Q: What does PET-OMAD-S (machine-learned potential) give for TaSn2PtTe8 in #156 (remark: doubtful: it includes the strain energy of another functional's geometry)?
A: The enthalpy of formation is -0.19 eV per atom.

Task: estimate the HSE06 result for BaFe2Ga5 in #71.
Answer: net magnetic moment μ 0.69 Bohr magnetons per atom

Q: What does CHGNet 0.3.0 (machine-learned potential) give for PdCo2RhO6 in #146 (R3 order with 75% unlike pairs)?
A: The configurational energy relative to the ordered R3 structure containing 100% unlike pairs is 7.042 meV per atom.

Q: What does r2SCAN give for Ag5Al4 in P-1 (+1.5% uniaxial strain along [001])?
A: The unit-cell edge length a is 4.997 Å, the lattice constant b is 5.002 Å, the c lattice constant is 7.056 Å, the crystal density is 7.239 g cm⁻³, the ⟨d_NN⟩ is 2.750 Å and the shortest bond length from Ag to its first coordination sphere is 2.732 Å.

Q: What does HSE06 give for LiAgScAlSe4 in #40?
A: The V/N is 25.7 Å^3/atom.

Q: What does SevenNet-l3i5 (machine-learned potential) give for HfPtO4 in #65?
A: The enthalpy of formation is -1.97 eV per atom.

Q: What does MACE-MPA-0 (machine-learned potential) give for Ti2MoPd in #123?
A: The enthalpy of formation is -0.43 eV per atom.

Task: estimate the rigid-ion Morse (force field) result for Sr4BaO5 in #87.
Answer: bulk modulus K 71 GPa

Task: estimate the PBEsol result for Cr2RhPt in #65 (remark: not the ground state; doubtful).
Answer: V/N 12.8 Å^3/atom

Task: estimate the HSE06 result for Na2BePbP2 in #156.
Answer: V/N 21.9 Å^3/atom

Task: estimate the r2SCAN+rVV10 result for WRuCu in #107.
Answer: V/N 13.6 Å^3/atom

Task: estimate the r2SCAN result for Bi2LaAlO6 in #123.
Answer: crystal density 7.824 g cm⁻³, ⟨d_NN⟩ 2.131 Å, unit-cell edge length a 5.772 Å, c lattice constant 4.331 Å and average distance from the La site to its 6 nearest neighbors 2.238 Å